Relaxed structures from a DFT study of Se on Ge's site at the perfect screw dislocation in Ge (Fd-3m)

They can include metastable forms and reference structures, such as a clean host or a free molecule. Learned potentials proposed many of the starting structures, and made any amorphous part.

The defect in the dipole's cell (Ge575Se), relaxed in r2SCAN:
576
Lattice="21.2816 -19.7002 2.0054 20.7081 19.7002 -2.014 0 0 16.0607" pbc="T T T"
Ge 30.167 10.257 -0.982
Ge 27.834 9.48 -0.752
Ge 13.865 6.904 -0.658
Ge 13.869 9.362 -0.726
Ge 16.187 10.202 -0.584
Ge 23.174 10.286 -0.555
Ge 16.187 12.662 -0.559
Ge 25.486 13.593 -0.599
Ge 18.553 6.137 -0.483
Ge 25.52 6.195 -0.537
Ge 20.867 6.982 -0.466
Ge 20.856 9.442 -0.517
Ge 23.166 12.748 -0.512
Ge 18.501 13.504 -0.478
Ge 25.529 3.738 -0.387
Ge 18.48 15.962 -0.351
Ge 23.224 2.891 -0.299
Ge 18.586 3.679 -0.333
Ge 20.784 16.82 -0.323
Ge 20.722 19.276 -0.073
Ge 16.448 0.379 -0.028
Ge 40.822 0.4 -0.02
Ge 14.191 -0.475 0.052
Ge 5.84 0.476 0.082
Ge 36.276 3.646 0.247
Ge 25.757 -3.66 0.415
Ge 14.115 -2.939 0.376
Ge 30.109 0.558 0.368
Se 34.025 2.554 0.369
Ge 5.716 2.923 0.368
Ge 28.077 -2.811 0.562
Ge 8.048 3.673 0.626
Ge 11.835 -3.876 0.671
Ge 8.046 6.152 0.73
Ge 11.824 -6.295 0.754
Ge 30.458 -6.967 0.87
Ge 31.347 6.994 0.962
Ge 10.358 9.422 1.009
Ge 31.345 9.449 0.977
Ge 9.469 -6.983 1.095
Ge 10.36 6.955 1.09
Ge 32.772 -6.165 1.218
Ge 12.694 10.196 1.232
Ge 32.766 -3.683 1.319
Ge 28.989 6.284 1.259
Ge 26.674 10.293 1.305
Ge 7.066 -2.773 1.44
Ge 12.754 2.798 1.406
Ge 28.936 3.865 1.402
Ge 15.051 6.106 1.4
Ge 17.362 9.399 1.44
Ge 24.348 9.472 1.436
Ge 26.673 12.761 1.356
Ge 15.009 13.487 1.429
Ge 35.1 -2.943 1.549
Ge 17.371 6.94 1.497
Ge 24.353 7.012 1.479
Ge 19.679 10.241 1.488
Ge 19.67 12.7 1.524
Ge 21.983 13.545 1.519
Ge 4.751 -3.639 1.561
Ge 26.671 2.922 1.634
Ge 15.072 3.645 1.555
Ge 22.039 6.167 1.55
Ge 10.757 -0.568 1.674
Ge 19.759 2.855 1.711
Ge 22.063 3.707 1.695
Ge 21.953 16.002 1.654
Ge 34.987 -0.489 1.849
Ge 37.307 0.365 1.947
Ge 26.638 0.457 1.935
Ge 17.542 -0.455 2.041
Ge 24.38 -0.4 2.007
Ge 2.295 0.439 1.977
Ge 12.973 0.37 1.967
Ge 19.843 0.401 1.99
Ge 6.977 -0.338 2.111
Ge 20.051 -16.845 2.251
Ge 22.353 -15.984 2.283
Ge 22.236 -3.701 2.307
Ge 17.595 -2.911 2.281
Ge 37.24 2.812 2.322
Ge 22.322 -13.526 2.427
Ge 19.952 -7.005 2.44
Ge 15.288 -3.756 2.385
Ge 24.542 -2.846 2.353
Ge 4.546 3.742 2.382
Ge 17.653 -12.778 2.473
Ge 24.636 -12.684 2.506
Ge 17.641 -10.31 2.528
Ge 24.633 -10.223 2.543
Ge 19.962 -9.466 2.482
Ge 15.299 -6.212 2.526
Ge 22.267 -6.159 2.45
Ge 15.31 -13.595 2.566
Ge 26.953 -6.92 2.622
Ge 10.625 -2.892 2.617
Ge 32.311 3.769 2.612
Ge 12.975 -9.494 2.745
Ge 26.949 -9.378 2.685
Ge 12.986 -7.044 2.748
Ge 29.304 -3.646 2.697
Ge 29.29 -6.121 2.815
Ge 9.203 3.009 2.76
Ge 32.468 6.174 2.943
Ge 9.106 0.599 3.044
Ge 30.079 0.661 3.01
Ge 30.164 10.282 3.048
Ge 33.977 -7.049 3.225
Ge 8.297 -6.126 3.175
Ge 11.55 6.115 3.17
Ge 8.315 -3.652 3.286
Ge 31.612 -2.875 3.347
Ge 11.555 3.644 3.316
Ge 27.831 7.033 3.323
Ge 13.863 9.4 3.294
Ge 27.835 9.492 3.3
Ge 30.099 3.076 3.38
Ge 13.873 6.933 3.364
Ge 16.189 10.214 3.427
Ge 16.18 12.674 3.449
Ge 25.484 13.579 3.403
Ge 18.547 6.126 3.529
Ge 25.513 6.204 3.489
Ge 20.862 6.974 3.545
Ge 20.854 9.433 3.494
Ge 23.171 10.277 3.458
Ge 23.166 12.736 3.498
Ge 18.496 13.515 3.536
Ge 36.278 -3.751 3.562
Ge 3.548 -2.837 3.628
Ge 16.264 2.817 3.623
Ge 25.513 3.746 3.635
Ge 38.588 -2.913 3.673
Ge 23.217 2.892 3.733
Ge 18.576 3.667 3.678
Ge 18.473 15.975 3.663
Ge 20.779 16.825 3.694
Ge 38.537 -0.454 3.908
Ge 27.962 -0.331 3.898
Ge 3.383 -0.393 3.974
Ge 21.004 -0.424 4.029
Ge 16.311 0.37 3.994
Ge 23.286 0.437 4.003
Ge 33.934 0.435 3.954
Ge 40.838 0.401 3.967
Ge 20.699 19.279 3.966
Ge 13.992 -0.49 4.102
Ge 5.641 0.46 4.061
Ge 23.525 -16.808 4.265
Ge 18.854 -16.03 4.287
Ge 18.763 -3.734 4.306
Ge 21.069 -2.879 4.283
Ge 31.746 -0.553 4.302
Ge 21.148 -12.722 4.444
Ge 18.786 -6.192 4.441
Ge 25.741 -3.641 4.429
Ge 14.113 -2.939 4.391
Ge 5.716 2.923 4.383
Ge 35.998 3.648 4.378
Ge 18.831 -13.57 4.458
Ge 25.807 -13.501 4.517
Ge 21.137 -10.261 4.492
Ge 23.457 -9.418 4.535
Ge 16.472 -7.032 4.52
Ge 23.45 -6.956 4.484
Ge 28.055 -2.771 4.548
Ge 33.637 2.882 4.456
Ge 16.469 -9.493 4.553
Ge 25.77 -6.108 4.582
Ge 11.78 -3.686 4.647
Ge 14.113 -12.796 4.651
Ge 28.128 -12.685 4.693
Ge 14.153 -10.338 4.697
Ge 28.128 -10.228 4.708
Ge 7.994 3.861 4.681
Ge 11.778 -6.165 4.756
Ge 8.002 6.28 4.761
Ge 30.463 -6.982 4.89
Ge 30.456 -9.444 4.963
Ge 31.31 7.034 4.974
Ge 10.363 9.43 5.024
Ge 31.329 9.478 5.021
Ge 9.461 -6.956 5.127
Ge 10.356 6.969 5.098
Ge 32.818 -6.289 5.218
Ge 32.824 -3.866 5.287
Ge 29.009 6.179 5.298
Ge 12.692 10.213 5.276
Ge 26.651 10.324 5.324
Ge 7.077 -2.816 5.422
Ge 15.051 6.09 5.412
Ge 17.365 9.393 5.448
Ge 26.654 12.778 5.38
Ge 15.013 13.487 5.448
Ge 12.768 2.76 5.454
Ge 28.934 3.702 5.455
Ge 17.372 6.932 5.511
Ge 24.341 7.015 5.499
Ge 24.339 9.475 5.457
Ge 19.683 10.238 5.5
Ge 19.676 12.699 5.531
Ge 21.993 13.547 5.529
Ge 4.759 -3.661 5.561
Ge 35.101 -2.918 5.561
Ge 15.083 3.623 5.575
Ge 22.029 6.171 5.568
Ge 9.076 0.551 5.685
Ge 19.747 2.857 5.727
Ge 26.638 2.927 5.675
Ge 22.049 3.713 5.715
Ge 21.968 16.007 5.66
Ge 35.173 -0.446 5.853
Ge 26.813 0.478 5.922
Ge 17.537 -0.457 6.007
Ge 6.861 -0.387 5.974
Ge 24.502 -0.392 6.021
Ge 2.292 0.436 6.042
Ge 19.819 0.401 5.979
Ge 37.438 0.38 5.97
Ge 12.857 0.325 6.131
Ge 20.039 -16.846 6.259
Ge 22.347 -15.994 6.29
Ge 22.243 -3.691 6.328
Ge 17.587 -2.912 6.287
Ge 37.25 2.824 6.298
Ge 22.325 -13.535 6.439
Ge 15.283 -3.76 6.404
Ge 24.554 -2.838 6.381
Ge 4.542 3.74 6.39
Ge 17.65 -12.755 6.489
Ge 24.64 -12.691 6.521
Ge 17.646 -10.295 6.543
Ge 19.964 -9.454 6.5
Ge 19.957 -6.996 6.459
Ge 15.299 -6.217 6.532
Ge 22.273 -6.151 6.468
Ge 15.332 -13.594 6.592
Ge 24.63 -10.233 6.557
Ge 26.947 -6.951 6.628
Ge 9.206 2.875 6.625
Ge 12.967 -9.492 6.73
Ge 26.956 -9.417 6.692
Ge 12.977 -7.033 6.712
Ge 29.267 -3.659 6.678
Ge 32.485 3.641 6.684
Ge 29.271 -6.131 6.82
Ge 10.628 -3.02 6.782
Ge 31.719 -0.605 6.937
Ge 32.506 6.117 6.863
Ge 10.727 -0.611 7.064
Ge 30.152 10.289 7.077
Ge 8.275 -6.118 7.206
Ge 31.62 -3.017 7.215
Ge 11.529 6.109 7.177
Ge 33.974 -7.03 7.288
Ge 8.276 -3.651 7.338
Ge 11.514 3.635 7.298
Ge 27.815 7.05 7.298
Ge 13.87 9.361 7.301
Ge 27.823 9.498 7.291
Ge 30.18 2.898 7.417
Ge 13.867 6.903 7.371
Ge 16.191 10.197 7.435
Ge 25.486 13.594 7.435
Ge 18.554 6.137 7.55
Ge 25.508 6.203 7.503
Ge 20.856 9.442 7.515
Ge 23.173 10.287 7.479
Ge 16.193 12.653 7.451
Ge 23.166 12.748 7.52
Ge 18.505 13.502 7.545
Ge 36.278 -3.754 7.559
Ge 3.572 -2.842 7.632
Ge 20.868 6.982 7.568
Ge 38.584 -2.911 7.695
Ge 16.283 2.826 7.653
Ge 18.588 3.68 7.704
Ge 25.496 3.747 7.673
Ge 18.487 15.96 7.665
Ge 20.792 16.818 7.699
Ge 33.857 0.335 7.826
Ge 23.203 2.893 7.752
Ge 20.736 19.274 7.941
Ge 38.536 -0.457 7.963
Ge 3.529 -0.393 7.992
Ge 20.977 -0.423 8.022
Ge 27.848 -0.384 8.046
Ge 16.451 0.379 8.004
Ge 23.275 0.435 7.975
Ge 40.818 0.404 8.006
Ge 14.193 -0.474 8.084
Ge 5.846 0.471 8.108
Ge 23.516 -16.806 8.284
Ge 18.854 -16.021 8.295
Ge 18.754 -3.728 8.318
Ge 21.06 -2.877 8.296
Ge 30.064 0.563 8.319
Ge 25.749 -3.664 8.445
Ge 14.116 -2.937 8.407
Ge 5.721 2.92 8.392
Ge 36.064 3.624 8.384
Ge 18.836 -13.564 8.463
Ge 25.81 -13.502 8.54
Ge 21.151 -12.721 8.454
Ge 21.14 -10.262 8.504
Ge 23.457 -9.42 8.548
Ge 16.463 -7.031 8.537
Ge 23.449 -6.961 8.5
Ge 18.779 -6.188 8.456
Ge 33.746 2.762 8.529
Ge 14.133 -12.776 8.644
Ge 16.467 -9.491 8.568
Ge 25.769 -6.126 8.594
Ge 28.066 -2.815 8.589
Ge 14.14 -10.307 8.71
Ge 11.837 -3.873 8.703
Ge 8.052 3.671 8.653
Ge 28.122 -12.665 8.759
Ge 28.124 -10.212 8.753
Ge 11.823 -6.292 8.787
Ge 8.046 6.15 8.759
Ge 30.459 -6.972 8.897
Ge 30.461 -9.439 8.979
Ge 31.348 6.967 8.953
Ge 10.358 9.419 9.038
Ge 31.354 9.431 9.009
Ge 9.463 -6.959 9.147
Ge 10.36 6.952 9.12
Ge 32.775 -6.172 9.247
Ge 32.777 -3.694 9.34
Ge 28.992 6.284 9.282
Ge 12.695 10.19 9.262
Ge 26.67 10.299 9.348
Ge 12.753 2.799 9.437
Ge 28.994 3.866 9.383
Ge 15.049 6.107 9.43
Ge 26.67 12.766 9.396
Ge 15.023 13.452 9.446
Ge 7.066 -2.775 9.475
Ge 17.369 6.942 9.527
Ge 24.354 7.016 9.521
Ge 17.36 9.401 9.468
Ge 24.345 9.475 9.475
Ge 19.677 10.243 9.518
Ge 21.981 13.546 9.549
Ge 4.751 -3.639 9.594
Ge 35.114 -2.952 9.576
Ge 15.07 3.645 9.586
Ge 22.04 6.168 9.589
Ge 19.668 12.701 9.553
Ge 10.756 -0.566 9.706
Ge 26.712 2.925 9.658
Ge 22.062 3.709 9.747
Ge 21.952 16.003 9.683
Ge 35.002 -0.506 9.837
Ge 19.758 2.857 9.755
Ge 24.377 -0.397 10.041
Ge 2.305 0.439 9.999
Ge 12.973 0.37 9.998
Ge 19.843 0.402 10.026
Ge 37.316 0.368 9.975
Ge 26.635 0.459 9.965
Ge 17.542 -0.454 10.075
Ge 6.977 -0.339 10.143
Ge 20.04 -16.841 10.265
Ge 22.346 -15.983 10.304
Ge 22.236 -3.699 10.339
Ge 17.595 -2.912 10.313
Ge 37.276 2.819 10.32
Ge 15.287 -3.756 10.417
Ge 24.542 -2.843 10.384
Ge 4.553 3.743 10.403
Ge 22.321 -13.526 10.454
Ge 17.652 -12.766 10.498
Ge 24.635 -12.685 10.535
Ge 19.963 -9.461 10.512
Ge 19.953 -7.001 10.47
Ge 22.268 -6.156 10.481
Ge 15.331 -13.609 10.59
Ge 17.645 -10.304 10.556
Ge 24.632 -10.224 10.572
Ge 15.299 -6.214 10.556
Ge 10.624 -2.891 10.649
Ge 26.949 -9.38 10.714
Ge 26.953 -6.922 10.65
Ge 29.306 -3.655 10.72
Ge 32.557 3.627 10.707
Ge 12.98 -9.498 10.773
Ge 12.986 -7.048 10.778
Ge 29.291 -6.128 10.841
Ge 9.201 3.009 10.79
Ge 32.547 6.098 10.877
Ge 30.096 0.605 10.958
Ge 9.105 0.599 11.077
Ge 30.181 10.247 11.085
Ge 8.294 -6.119 11.223
Ge 11.548 6.115 11.2
Ge 33.98 -7.057 11.253
Ge 8.313 -3.646 11.329
Ge 30.211 3.008 11.303
Ge 11.552 3.644 11.346
Ge 13.862 9.398 11.326
Ge 27.844 9.479 11.331
Ge 31.621 -2.9 11.368
Ge 13.871 6.932 11.395
Ge 27.852 7.018 11.359
Ge 25.479 13.583 11.438
Ge 25.53 6.199 11.524
Ge 20.85 9.436 11.527
Ge 16.189 10.209 11.46
Ge 23.166 10.281 11.492
Ge 16.182 12.666 11.482
Ge 23.161 12.74 11.532
Ge 36.308 -3.802 11.556
Ge 18.543 6.13 11.562
Ge 20.858 6.977 11.579
Ge 18.496 13.511 11.568
Ge 38.605 -2.927 11.693
Ge 3.546 -2.836 11.659
Ge 16.258 2.817 11.655
Ge 18.567 3.67 11.713
Ge 25.57 3.741 11.674
Ge 18.475 15.97 11.694
Ge 20.78 16.824 11.726
Ge 23.255 2.894 11.771
Ge 38.575 -0.468 11.907
Ge 27.976 -0.338 11.913
Ge 3.383 -0.391 12.004
Ge 33.987 0.334 11.967
Ge 16.308 0.37 12.026
Ge 23.297 0.438 12.041
Ge 40.868 0.395 11.984
Ge 20.704 19.277 11.997
Ge 13.99 -0.492 12.133
Ge 21.011 -0.42 12.064
Ge 5.64 0.461 12.091
Ge 23.536 -16.807 12.278
Ge 18.877 -16.028 12.313
Ge 18.765 -3.731 12.337
Ge 21.072 -2.876 12.315
Ge 31.759 -0.574 12.294
Ge 14.112 -2.941 12.422
Ge 5.714 2.924 12.412
Ge 36.098 3.644 12.388
Ge 18.836 -13.568 12.479
Ge 25.809 -13.501 12.545
Ge 21.151 -12.719 12.473
Ge 21.141 -10.258 12.521
Ge 23.453 -6.953 12.514
Ge 18.789 -6.19 12.472
Ge 25.745 -3.639 12.457
Ge 16.477 -9.491 12.582
Ge 23.46 -9.415 12.564
Ge 16.474 -7.031 12.551
Ge 25.773 -6.107 12.612
Ge 28.063 -2.775 12.572
Ge 33.809 2.749 12.577
Ge 14.162 -12.791 12.654
Ge 28.129 -12.686 12.722
Ge 14.162 -10.334 12.728
Ge 28.128 -10.229 12.738
Ge 11.778 -3.69 12.678
Ge 7.992 3.861 12.711
Ge 11.779 -6.169 12.786
Ge 8 6.28 12.791
Ge 30.463 -6.988 12.919
Ge 30.456 -9.448 12.993
Ge 31.381 6.905 12.989
Ge 31.366 9.39 13.033
Ge 10.355 6.968 13.13
Ge 10.361 9.429 13.056
Ge 9.468 -6.978 13.162
Ge 32.818 -6.303 13.248
Ge 32.83 -3.883 13.314
Ge 29.051 6.143 13.32
Ge 12.691 10.21 13.309
Ge 15.048 6.09 13.444
Ge 26.656 10.316 13.352
Ge 26.655 12.772 13.408
Ge 7.071 -2.808 13.456
Ge 12.762 2.759 13.485
Ge 29.107 3.665 13.48
Ge 17.367 6.935 13.544
Ge 24.347 7.013 13.528
Ge 17.361 9.397 13.485
Ge 24.341 9.472 13.484
Ge 19.679 10.241 13.533
Ge 15.016 13.471 13.489
Ge 4.753 -3.657 13.596
Ge 35.143 -3.028 13.562
Ge 15.076 3.623 13.606
Ge 22.033 6.171 13.596
Ge 19.672 12.701 13.566
Ge 21.988 13.55 13.563
Ge 9.073 0.552 13.718
Ge 26.752 2.922 13.696
Ge 22.057 3.713 13.738
Ge 21.962 16.01 13.696
Ge 35.277 -0.591 13.788
Ge 19.751 2.857 13.753
Ge 17.536 -0.458 14.037
Ge 6.856 -0.382 14.009
Ge 37.496 0.341 13.976
Ge 19.819 0.402 14.01
Ge 26.854 0.472 13.955
Ge 24.528 -0.386 14.053
Ge 2.294 0.437 14.074
Ge 12.854 0.325 14.161
Ge 20.088 -16.849 14.262
Ge 22.381 -15.99 14.309
Ge 17.587 -2.913 14.318
Ge 37.38 2.797 14.252
Ge 15.282 -3.763 14.435
Ge 22.251 -3.687 14.358
Ge 24.564 -2.834 14.411
Ge 4.545 3.742 14.423
Ge 22.331 -13.531 14.466
Ge 17.663 -12.755 14.515
Ge 19.97 -9.452 14.53
Ge 19.961 -6.993 14.489
Ge 22.278 -6.147 14.498
Ge 15.347 -13.597 14.616
Ge 24.645 -12.687 14.55
Ge 17.652 -10.294 14.574
Ge 24.635 -10.228 14.586
Ge 15.299 -6.222 14.563
Ge 26.96 -9.412 14.722
Ge 12.976 -7.038 14.742
Ge 26.952 -6.945 14.659
Ge 29.277 -3.65 14.706
Ge 9.202 2.876 14.658
Ge 32.546 3.573 14.734
Ge 12.976 -9.499 14.757
Ge 29.277 -6.125 14.85
Ge 10.626 -3.021 14.811
Ge 31.711 -0.583 14.933
Ge 32.557 6.081 14.968
Ge 10.725 -0.611 15.094
Ge 8.276 -6.123 15.23
Ge 31.637 -3.005 15.239
Ge 11.528 6.109 15.208
Ge 33.972 -7.032 15.323
Ge 11.511 3.635 15.33
Ge 27.835 7.028 15.318
Ge 8.275 -3.654 15.364
Ge 36.284 -3.774 15.608
Ge 30.239 2.892 15.574
Ge 38.587 -2.922 15.73
Ge 3.566 -2.838 15.666
Ge 33.979 0.117 15.725
Ge 16.281 2.825 15.679
Ge 38.543 -0.469 16.004
Ge 3.523 -0.39 16.029
Ge 20.984 -0.423 16.048
Ge 23.285 0.434 16.001
Ge 27.886 -0.376 16.089
Ge 23.521 -16.805 16.317
Ge 18.945 -16.018 16.305
Ge 18.757 -3.727 16.348
Ge 21.063 -2.877 16.325
Ge 18.846 -13.564 16.491
Ge 21.159 -12.717 16.486
Ge 21.145 -10.259 16.534
Ge 23.453 -6.958 16.53
Ge 18.781 -6.187 16.486
Ge 25.81 -13.5 16.571
Ge 16.473 -9.49 16.599
Ge 23.462 -9.417 16.579
Ge 16.466 -7.031 16.568
Ge 25.773 -6.122 16.625
Ge 14.151 -12.766 16.665
Ge 14.144 -10.298 16.745
Ge 28.123 -12.663 16.79
Ge 28.124 -10.209 16.785
Ge 30.461 -9.435 17.01
